Simulation summary

Ba2SrV2O8 (#166)
functional: AM05
remark: doubtful: it includes the strain energy of another functional's geometry
energy of formation: -2.8 eV per atom

InGa2N3 (Imm2)
functional: r2SCAN
energy of formation: -0.4 eV per atom

Sb2SeSTe (Cc)
functional: r2SCAN
energy of formation: -0.2 eV per atom

Mg4Zn4S5Se3 (#156)
functional: PET-MAD-S 1.6 (machine-learned potential)
energy of formation: -1.3 eV per atom

Hf2AlC (#166)
functional: r2SCAN
energy of formation: -0.8 eV per atom

La4Sn3Ge (#8)
functional: r2SCAN
energy of formation: -0.9 eV per atom

RuIr3 (Cmmm)
functional: RPA@r2SCAN
energy of formation: 0.0 eV per atom

TaNi3 (#223)
functional: r2SCAN
energy of formation: -0.3 eV per atom

Cs4ZnSb2 (#166)
functional: r2SCAN
energy of formation: -0.6 eV per atom

HgZnSn2Bi4 (#82)
functional: r2SCAN+SOC
remark: doubtful: it includes the strain energy of another functional's geometry
energy of formation: 0.1 eV per atom

V6GeAs (#200)
functional: PET-OMat-S (machine-learned potential)
energy of formation: -0.4 eV per atom

ZnSnBr6 (#148)
functional: LDA
energy of formation: -1.0 eV per atom